DFT results

harmonic transition-state theory on rev-vdW-DF2 gives the splitting of surface-bound SiO into adsorbed oxygen and silicon atoms on Rh(211) (remark: this method missed its lab check on barriers) a log10 of the forward rate constant in s⁻¹ at 200 °C of -0.9, a log10 of the forward rate constant in s⁻¹ at 300 °C of 1.5, a log10 of the forward rate constant in s⁻¹ at 400 °C of 3.2, a 300 °C reverse rate constant per site at unit coverages, log10(k/s⁻¹) of 3.6 and a log10 of the probability of reaction per surface impingement from the gas at 300 °C of 0.0.

harmonic transition-state theory on rev-vdW-DF2 predicts that *SiHBr₃ → *SiHBr₂ + *Br on t-WSi₂(112) (tetragonal phase, Si-terminated) (remark: this method missed its lab check on barriers) has a log10 of the forward rate constant in s⁻¹ at 200 °C of 9.3, a log10 of the forward rate constant in s⁻¹ at 300 °C of 9.9, a log10 of the forward rate constant in s⁻¹ at 400 °C of 10.3, a 300 °C reverse rate constant per site at unit coverages, log10(k/s⁻¹) of -3.5 and a log10 of the probability of reaction per surface impingement from the gas at 300 °C of -2.9.

harmonic transition-state theory on rev-vdW-DF2 predicts that the reaction CH3NC(CH3)(O)NCH3* → Me-amd* + O* on Cu(111) (Me-amd: N,N'-dimethylacetamidinate) (remark: this method missed its lab check on barriers) has a log10 of the forward rate constant in s⁻¹ at 200 °C of 11.3, a log10 of the forward rate constant in s⁻¹ at 300 °C of 11.7, a log10 of the forward rate constant in s⁻¹ at 400 °C of 11.9 and a 300 °C reverse rate constant per site at unit coverages, log10(k/s⁻¹) of -0.1.

harmonic transition-state theory on RPBE//rev-vdW-DF2 predicts that the reaction MoOBr* → MoBr* + O* on Mo(321) (remark: the barrier may be far too high, as the path may not begin at the reactant's lowest pose) has a log10 of the forward rate constant in s⁻¹ at 200 °C of 6.9, a log10 of the forward rate constant in s⁻¹ at 300 °C of 7.9, a log10 of the forward rate constant in s⁻¹ at 400 °C of 8.7 and a 300 °C reverse rate constant per site at unit coverages, log10(k/s⁻¹) of 6.2.

harmonic transition-state theory on RPBE//rev-vdW-DF2 predicts that AlBrI₃(ads) → AlI₃(ads) + Br(ads) on Al-terminated Al₃Ta(110) (remark: a bond is so stretched that an adsorbate may be little more than its pieces) has a log10 of the forward rate constant in s⁻¹ at 200 °C of 11.8, a log10 of the forward rate constant in s⁻¹ at 300 °C of 11.9 and a log10 of the forward rate constant in s⁻¹ at 400 °C of 11.9.

harmonic transition-state theory on optB88-vdW//rev-vdW-DF2 gives C₂H₅* → CH₃CH* + H* on the Si-terminated (10-11) surface of hexagonal MoSi₂ (remark: the same calculation in rev-vdW-DF2 missed its lab check on barriers) a log10 of the forward rate constant in s⁻¹ at 200 °C of 4.7, a log10 of the forward rate constant in s⁻¹ at 300 °C of 6.0, a log10 of the forward rate constant in s⁻¹ at 400 °C of 7.0 and a 300 °C reverse rate constant per site at unit coverages, log10(k/s⁻¹) of 5.4.

harmonic transition-state theory on optB88-vdW//rev-vdW-DF2 gives CH₃NH₂(ads) → CH₃NH(ads) + H(ads) on Si-terminated Mo₃Si(110) (remark: the same calculation in rev-vdW-DF2 missed its lab check on barriers) a log10 of the forward rate constant in s⁻¹ at 200 °C of 0.5, a log10 of the forward rate constant in s⁻¹ at 300 °C of 2.8, a log10 of the forward rate constant in s⁻¹ at 400 °C of 4.4, a 300 °C reverse rate constant per site at unit coverages, log10(k/s⁻¹) of 3.7 and a log10 of the probability of reaction per surface impingement from the gas at 300 °C of -3.6.

harmonic transition-state theory on r2SCAN+rVV10//rev-vdW-DF2 gives the reaction Ru(chd)* → Ru* + chd* on Al-terminated RuAl(100) (chd: 1,3-cyclohexadiene) (remark: the same calculation in rev-vdW-DF2 missed its lab check on barriers; only an estimate, as no saddle converged) a log10 of the forward rate constant in s⁻¹ at 200 °C of -7.7, a log10 of the forward rate constant in s⁻¹ at 300 °C of -4.2, a log10 of the forward rate constant in s⁻¹ at 400 °C of -1.7 and a 300 °C reverse rate constant per site at unit coverages, log10(k/s⁻¹) of 7.5.

harmonic transition-state theory on RPBE//rev-vdW-DF2 predicts that the reaction Ru(C6H6)(chd)* + O* → Ru(cyclo[CH2CHCHCHCHCH])(C6H6)* + OH* on Ru(0001) precovered with 7.5 O per nm² (1.59 nm² cell, chd: 1,3-cyclohexadiene) (remark: may be too fast, as any rise to the separated fragments isn't counted) has a log10 of the forward rate constant in site⁻¹ s⁻¹ at 200 °C and unit coverages of 4.5, a log10 of the forward rate constant in site⁻¹ s⁻¹ at 300 °C and unit coverages of 6.1 and a log10 of the forward rate constant in site⁻¹ s⁻¹ at 400 °C and unit coverages of 7.1.

harmonic transition-state theory on optB88-vdW//rev-vdW-DF2 predicts that the rearrangement of Ti(NH₃)F* into Ti(NH₂)(HF)* on the N/Ti termination of TiN(100) (remark: the same calculation in rev-vdW-DF2 missed its lab check on barriers; only an estimate, as no saddle converged; a reactant or product has no intact minimum) has a log10 of the forward rate constant in s⁻¹ at 200 °C of -4.6, a log10 of the forward rate constant in s⁻¹ at 300 °C of -1.4 and a log10 of the forward rate constant in s⁻¹ at 400 °C of 0.9.

harmonic transition-state theory on RPBE//rev-vdW-DF2 gives SiH₃F* → SiH₃* + F* on Ru/Si-terminated RuSi(110) with the CsCl structure (remark: it probably has a faster way to split) a log10 of the forward rate constant in s⁻¹ at 200 °C of 0.9, a log10 of the forward rate constant in s⁻¹ at 300 °C of 3.0, a log10 of the forward rate constant in s⁻¹ at 400 °C of 4.4, a 300 °C reverse rate constant per site at unit coverages, log10(k/s⁻¹) of 7.6 and a log10 of the probability of reaction per surface impingement from the gas at 300 °C of -4.8.

harmonic transition-state theory on RPBE//rev-vdW-DF2 gives the reaction Rh(C2H4)2* → Rh(C2H4)* + C2H4* on Al/Rh-terminated RhAl(110) a log10 of the forward rate constant in s⁻¹ at 200 °C of 1.7, a log10 of the forward rate constant in s⁻¹ at 300 °C of 3.6, a log10 of the forward rate constant in s⁻¹ at 400 °C of 4.9 and a 300 °C reverse rate constant per site at unit coverages, log10(k/s⁻¹) of 2.7.

harmonic transition-state theory on rev-vdW-DF2 predicts that the reaction Ir(acac)* + O* → Ir* + CH3C(O)2CHC(CH3)O* on Ir(111) (acac: acetylacetonate) (remark: this method missed its lab check on barriers; the saddle is only one stage's, and another may be higher; DFT didn't follow the whole path) has a log10 of the forward rate constant in site⁻¹ s⁻¹ at 200 °C and unit coverages of -4.0, a log10 of the forward rate constant in site⁻¹ s⁻¹ at 300 °C and unit coverages of -0.9, a log10 of the forward rate constant in site⁻¹ s⁻¹ at 400 °C and unit coverages of 1.3 and a 300 °C reverse rate constant per site at unit coverages, log10(k/s⁻¹) of 6.0.

harmonic transition-state theory on r2SCAN+rVV10//rev-vdW-DF2 gives the reaction SiH₂CH₃* → CH₃* + SiH₂* on Si-terminated PtSi(011) (axes b < a < c) (remark: the same calculation in rev-vdW-DF2 missed its lab check on barriers) a log10 of the forward rate constant in s⁻¹ at 200 °C of -0.4, a log10 of the forward rate constant in s⁻¹ at 300 °C of 1.8, a log10 of the forward rate constant in s⁻¹ at 400 °C of 3.3 and a 300 °C reverse rate constant per site at unit coverages, log10(k/s⁻¹) of -1.7.

harmonic transition-state theory on optB88-vdW//rev-vdW-DF2 predicts that CH₃C(CH₂)OH* → CH₃C(CH)OH* + H* on Co/Si-terminated CoSi₂(110) (remark: the same calculation in rev-vdW-DF2 missed its lab check on barriers) has a log10 of the forward rate constant in s⁻¹ at 200 °C of 4.1, a log10 of the forward rate constant in s⁻¹ at 300 °C of 6.0, a log10 of the forward rate constant in s⁻¹ at 400 °C of 7.2, a 300 °C reverse rate constant per site at unit coverages, log10(k/s⁻¹) of 6.7 and a log10 of the probability of reaction per surface impingement from the gas at 300 °C of -0.8.

harmonic transition-state theory on r2SCAN+rVV10//rev-vdW-DF2 predicts that loss of iodine to the surface, cyclo[CH(SiI)CHCHCHCH]* → cyclo[CH(Si)CHCHCHCH]* + I*, on Ni-terminated δ-Ni₂Si(100) (axes b < a < c) (remark: the same calculation in rev-vdW-DF2 missed its lab check on barriers) has a log10 of the forward rate constant in s⁻¹ at 200 °C of 10.1, a log10 of the forward rate constant in s⁻¹ at 300 °C of 10.5, a log10 of the forward rate constant in s⁻¹ at 400 °C of 10.8 and a 300 °C reverse rate constant per site at unit coverages, log10(k/s⁻¹) of 1.9.